Calculations on a surface Rh atom (bonded to 9 Rh, and to C of the adsorbate; 0.2 Å above the adsorbate-free surface's top heavy atom; one of 3 alike) beside intact adsorbed Co(CO)3(NO) on clean Rh(111) (adsorption density 1.01 nm⁻²) with r²SCAN ΔSCF on r²SCAN+rVV10 geometries (remark: its lab check passed, but had no case like this; at best metastable, as a reacted form is lower) yield a Rh 3d5/2 core-level binding energy relative to E$_{F}$ (calibrated against one experimental peak) of 307.45 eV, a Rh 3d5/2 binding energy shift relative to the substrate peak of 0.24 eV, a Rh 3d5/2 CLS in the initial-state approximation, relative to the substrate peak of -0.06 eV and a final-state component of the Rh 3d5/2 CLS (referenced to the substrate line) of 0.30 eV.